Computed values

r²SCAN gives La2SiAs3 (Ibam) a magnetic moment per atom of 0.0 μ_B/atom.

r²SCAN gives V2Mo (Fmmm) a mean atomic volume of 14 A^3/atom.